Computed values

r2SCAN predicts that Ge3Sn (Pmn21) has a ΔH_f of 0.1 eV atom⁻¹.
PBE+D3(BJ) gives monoclinic ordered MgI1.25Br0.75 (Cm, monoclinic) a ΔH_f of -1.5 eV atom⁻¹.